| formula | system | functional | remark | solute–vacancy binding energy for an adjacent Ti vacancy (positive = attraction) [eV] | activation energy offset from titanium self-diffusion by vacancy hopping (migration energy difference minus vacancy binding energy) [eV] |
|---|---|---|---|---|---|
| Pt_Ti substitutional defect in amorphous Ti42C17N41 | mean of the per-site values | RPBE on r2SCAN geometries | not checked against measurements; a learned potential made the glass; some hops differ from the host atom's; only 2 sites gave a value; sites were chosen for an easy hop of the host's atom | 0.55 | -0.59 |